First-principles data

ScZrRuCo in P4mm, +2.4% biaxial strain in the (100) plane | PET-OMat-S (machine-learned potential) (remark: without LO-TO splitting) | maximum zone-center phonon frequency (no LO-TO splitting): 275 cm^-1
1T-HfSe2 in P-3m1, -2.4% uniaxial strain along [11-20], other dimensions held | rev-vdW-DF2 (remark: without LO-TO splitting) | maximum zone-center phonon frequency (no LO-TO splitting): 220 cm^-1
LaTi2PdAu in I4mm, on the lattice of LaTi2PdRh | r²SCAN (remark: without LO-TO splitting) | maximum zone-center phonon frequency (no LO-TO splitting): 269 cm^-1
K3H2Cl in P-3m1 | PBEsol+D3(BJ)-ATM (remark: without LO-TO splitting) | maximum zone-center phonon frequency (no LO-TO splitting): 754 cm^-1
SiH3Br in Cmc2_1 | MACE-MPA-0+D3(BJ) (machine-learned potential) (remark: without LO-TO splitting) | maximum zone-center phonon frequency (no LO-TO splitting): 2199 cm^-1
ZnIn2ZrN4 in I-4, on the lattice of ZnSc2ZrN4 | PBEsol0 (remark: without LO-TO splitting) | maximum zone-center phonon frequency (no LO-TO splitting): 732 cm^-1
Zr3SnO in Pm-3m | HSE06 (remark: without LO-TO splitting) | maximum zone-center phonon frequency (no LO-TO splitting): 463 cm^-1
Tl2SnZn2Te4 in C2/m | r²SCAN (remark: without LO-TO splitting) | maximum zone-center phonon frequency (no LO-TO splitting): 179 cm^-1
VAu3 in I4/mmm | SevenNet-l3i5 (machine-learned potential) (remark: not the ground state; doubtful: it relaxed to a cell whose proportions differ from the given one's by over 8%; without LO-TO splitting) | maximum zone-center phonon frequency (no LO-TO splitting): 168 cm^-1
Y2Ni2Te in P-6m2 | HSEsol+SOC (remark: without LO-TO splitting) | maximum zone-center phonon frequency (no LO-TO splitting): 247 cm^-1
Hf4C in Pm-3m | r²SCAN (remark: without LO-TO splitting) | maximum zone-center phonon frequency (no LO-TO splitting): 510 cm^-1
RbMg4P2Bi in R-3m | r²SCAN (remark: without LO-TO splitting) | maximum zone-center phonon frequency (no LO-TO splitting): 391 cm^-1